Si0.5Ge0.5(100)-(2×1), with one H on each dimer atom, then modified (added O: 0.8 per nm²), recoil ejection of SiHO from the surface, kick along the outward normal to the group SiHO as a whole with ligands that it shared with its neighbours, which has 1 Si-Si, 1 Si-Ge and 1 O-Si bonds to the surface and whose Si lies 1.38 Å below the highest atom, 1.22 nm² cell at 0 K, one trajectory after a recoil of 10.59 eV
functional: r2SCAN molecular dynamics
Δz of SiHO at 8.12 fs: 0.530 Å
Δz of SiHO at 17.01 fs: 1.03 Å
Δz of SiHO at 27.51 fs: 1.51 Å
Δz of SiHO at 41.01 fs: 2.04 Å
Δz of SiHO at 54.51 fs: 2.52 Å
Δz of SiHO at 71.01 fs: 3.02 Å